Computed values

yttrium silver oxide (YAgO2) (space group P63/mmc), at a pressure of 16 GPa | CHGNet 0.3.0 (machine-learned potential) | volume: 15 Å³ per atom
Li2MgHgBi2 (space group P-4m2) | SOGGA | volume: 26 Å³ per atom
F6 In1 K1 Na1 Rb1 (space group F-43m) | r²SCAN | volume: 16 Å³ per atom
barium osmium bismuth oxide (Ba2OsBiO6) (space group R-3), at a pressure of 3 GPa | HISS (remark: not the ground state) | volume: 15 Å³ per atom